DFT results

At the BEEF-vdW on rescaled rev-vdW-DF2 geometries level, substitutional Ag at a site 4.6 Å below the W(100) surface (remark: the same calculation in rev-vdW-DF2 missed its lab check on pure metals) shows a substitutional energy of Ag at the W site (μ_Ag and μ_W from the pure solids) of 2.76 eV. At the unimolecular rate theory on r²SCAN-D4//PBE0-D3(BJ) level, gaseous TiI3 (10 Pa partial pressure, N2 buffer gas at 100 Pa) (remark: the same calculation in ωB97M-V missed its lab check on main-group rates) shows a lg(k_upper / s⁻¹) at 100 °C, one-step unimolecular decomposition, sum over channels of -27.4, a lg(k_upper / s⁻¹) at 200 °C, one-step unimolecular decomposition, sum over channels of -19.0, a lg(k_upper / s⁻¹) at 300 °C, one-step unimolecular decomposition, sum over channels of -13.7 and a lg(k_upper / s⁻¹) at 400 °C, one-step unimolecular decomposition, sum over channels of -10.0. According to ωB97X-D3(BJ), gaseous InMe(hfac)⁻ (singlet, anion of: (hexafluoroacetylacetonato)(methyl)indium) has an In–C distance (center to ligand) of 2.258 Å, an In–O distance (center to ligand) of 2.541 Å, a θ_C-In-O of 85 ° and a bond angle ∠(O–In–O) of 72 °. At the HSE06 level, N on Ga's site in wurtzite GaN in P63mc (charge +1, spin 1/2, about C3v symmetry, nucleus: Ga with 4 N at 1.87 to 1.96 Å, 3.51 Å from the atom with the most spin, mean of 3 alike) (remark: the isotropic part lacks core polarization) shows a Fermi contact term for ⁶⁹Ga of -28.1 MHz and a b(⁶⁹Ga) (axial hf term, A∥ = a + 2b) of -0.78 MHz. At the PBE0-D3(BJ)//ωB97X-D3(BJ) level, the gas-phase DEA reaction SOF + e⁻ → SO + F⁻ (remark: not checked against measurements) shows a thermochemical threshold at 0 K of 0.40 eV. According to HSE06, an interstitial O2 molecule in amorphous InGaZnO4 (cooled at 270 K/ps) (at a site beside a void where it rests at charge 0 as a triplet O2 molecule, with O bonded to no metal, and O bonded to In at 2.52 Å) (remark: a learned potential made the glass; not checked against measurements, and a related check on crystals missed; one site in one model) has a (0/2-) defect level below the bottom of the conduction band of 0.42 eV, a (0/-) defect level below the bottom of the conduction band of 0.68 eV and a (-/2-) defect level below the bottom of the conduction band of 0.16 eV. At the PBEsol level, Mo ad-cluster of 5 atoms on Ti(0001) (remark: the slab's magnetism may be an artefact; the same calculation in r2SCAN+rVV10 missed its lab check; reactions weren't searched for, so a lower one may exist) shows a ΔE (surface-bond-breaking vs lowest-energy intact configuration) of -0.01 eV. According to RPBE ΔSCF on r²SCAN+rVV10 geometries, a surface Al atom (bonded to 8 Ru and 6 Al; 2.1 Å below the surface's top heavy atom; one of 8 alike) of clean RuAl(110) surface (remark: its lab check passed, but had no case like this; its calibration, in a metal, may not carry over) has an Al 2p3/2 core-level binding energy relative to EF (calibrated against one experimental peak) of 71.78 eV. According to HSE06, In at the Be position in wurtzite BeO (remark: this method missed its lab check on levels) has a PL FWHM (300 K, hole capture, initial charge 0) of 0.85 eV. According to PBEsol at r²SCAN's lattice, the complex formed by C at the O position and Mg at the Hf position in m-HfO2 (q = 0, 3-coordinate O site, point group C1) has a d(C–O) at the defect of 1.321 Å. According to RPBE, rhombohedral lithium tantalum oxide LiTaO3 in #161 (LiNbO3-type, uniaxial strain perpendicular to (0001), lateral lattice parameters fixed) (remark: past the first instability in r2SCAN) has a true axial stress σt under 12% tensile strain of 19.2 GPa, a true axial stress σt under 15% tensile strain of 21.5 GPa, a true axial stress σt under 18% tensile strain of 22.4 GPa, a true axial stress σt under 21% tensile strain of 22.9 GPa, a true axial stress σt under 24% tensile strain of 22.8 GPa and a true axial stress σt under 27% tensile strain of 22.3 GPa. At the rev-vdW-DF2//r²SCAN+rVV10 level, a neutral S atom on Si's site in Si(001)-(2×1):H (surface supercell of 2.36 nm²) (remark: r2SCAN+rVV10 missed its lab check; the dopant has lost some of that site's bonds) shows a ΔE(9→2), negative when favorable of -0.18 eV. At the r²SCAN+rVV10 level, the etch step (*N)2(*NH)SiF + CHF3(g) → (*N)2SiF2 + *NH(CHF2) (CHF3 breaking the Si-N back bond (to *NH)) on NH2/NH-terminated β-Si3N4(0001) (6.0 and 6.0 nm⁻², respectively) (cell area 1.50 nm²) (remark: not checked against measurements) shows an adsorption energy before reaction (negative if bound) of -0.39 eV and a ΔE from the separated reactants to the product of 2.68 eV. According to HSE06 ΔSCF on r²SCAN+rVV10 geometries, an F atom (in a molecule with no bond to the surface; bonded to C; F-C 1.31 Å; one of 4 alike) of intact adsorbed hexafluorobutadiene on OH-terminated amorphous SiO2 (4.1 OH nm⁻²) (coverage = 0.69/nm2) (remark: not checked against measurements; one small patch, and a learned potential made the glass; the surface is metastable, as it has a lower form) has a ΔBE(F 1s) vs. F bonded to C at 1.31 Å in C4F6(g) of -0.82 eV. At the optB88-vdW//rev-vdW-DF2 level, the bond scission of adsorbed MoOF4 that gives MoOF3* and F* on molybdenum (110) (remark: this method puts whole depositions too far uphill) shows an energy change of the surface reaction, each species adsorbed on its own of -0.61 eV. According to r²SCAN-D4//PBE0-D3(BJ), the gas-phase reaction W(CO)5(NH3) → W(CO)5 + NH3 (remark: this method missed its lab check) has a bond dissociation energy at 298 K (as an enthalpy) of 138.0 kJ mol⁻¹. According to rev-vdW-DF2, dissociation of adsorbed SiI2N(CH3)2 into SiIN(CH3)2* and I* on Si-terminated TaSi2(10-12) (remark: not checked against measurements; the surface itself rearranges) has an energy change of the surface reaction, each species adsorbed on its own of -0.75 eV. According to optB88-vdW//rev-vdW-DF2, the reaction Cu(hfac)(vtms)(g) + 3 [Al(CH3)2Cl]2(g) → CuAl2(s) + Al(hfac)(CH3)2(g) + 3 Al(CH3)Cl2(g) + vtms(g) + 7/3 CH3CCH(g) + 35/6 H2(g) (hfac: hexafluoroacetylacetonate, vtms: vinyltrimethylsilane, SiC5H12) (remark: this method missed its lab check, putting depositions too far uphill) has a reaction energy from total electronic energies of 8.90 eV, a Gibbs reaction energy at 200 °C, all gases at 1 bar each of 1.87 eV, a Gibbs reaction energy at 300 °C, all gases at 1 bar each of 0.67 eV and a Gibbs reaction energy at 400 °C, all gases at 1 bar each of -0.54 eV. At the scalar-relativistic r²SCAN level, an isolated pair of neutral Sn and Sb atoms (lowest electronic state found, spin-unrestricted) shows a ⟨S²⟩(R = 0.8 Å) of 3.76, a ⟨S²⟩(R = 0.9 Å) of 0.76, a ⟨S²⟩(R = 1 Å) of 0.75, a ⟨S²⟩(R = 1.1 Å) of 0.75, a ⟨S²⟩(R = 1.2 Å) of 0.75 and a ⟨S²⟩(R = 1.3 Å) of 0.75. At the rev-vdW-DF2 level, gaseous ZrC10H30N6Si, the monomer of Zr2(C6H18N4Si)2(NMe2)4 (C6H18N4Si has SMILES CN(C)[Si]([N-2])(N(C)C)N(C)C) (from the crystal with space group C2/c, 2 formula units per primitive cell) shows a magnitude of the molecular dipole of 3.63 D and a lowest harmonic frequency of 18 cm-1. At the scalar-relativistic CCSD(T) level, a pair of neutral Se and Cd atoms in vacuum (lowest-energy state found, with respect to the isolated atoms) (remark: not checked against measurements) shows an interaction energy at a separation of 0.8 Å of 487.6 eV, an interaction energy at a separation of 0.9 Å of 298.1 eV, an interaction energy at a separation of 1 Å of 182.1 eV, an interaction energy at a separation of 1.1 Å of 113.0 eV, an interaction energy at a separation of 1.2 Å of 71.25 eV and an interaction energy at a separation of 1.3 Å of 45.49 eV. According to ωB97M-V//ωB97X-D3(BJ), the polar dissociation of an isolated InCl2(NiPr2) molecule to InCl(NiPr2)⁺ and Cl⁻ by electron impact (remark: not checked against measurements) has a thermochemical threshold at 0 K of 6.91 eV. At the DD-r²SCAN level, the complex formed by B at the Si position and O at the C position in 4H-SiC (global-minimum configuration found for each charge state) (remark: not checked against measurements) shows a lowest principal value of the elastic dipole tensor for q = +1, EF = E_VBM (positive = expansive) of -18.5 eV, a median eigenvalue of Pij for q = +1 and EF = Ev (positive = lattice expansion) of -13.1 eV and a largest elastic dipole eigenvalue at charge +1, Fermi energy at the valence-band maximum (positive if the lattice expands) of 3.0 eV. According to HSE06 on r²SCAN+rVV10 geometries, Ga:Hf0.5Zr0.5O2 in the antipolar Pbca phase, 6.25 cation% Ga, with compensating V_O on 1.56% of O sites (polar-phase (111) in-plane lattice, ε∥ = +1%, this phase in its lowest-energy epitaxial orientation, single quasirandom Hf15Zr15Ga2O63 supercell) (remark: not checked against measurements) has a relative energy with respect to the ferroelectric Pca2_1 film of 6.5 meV per formula unit.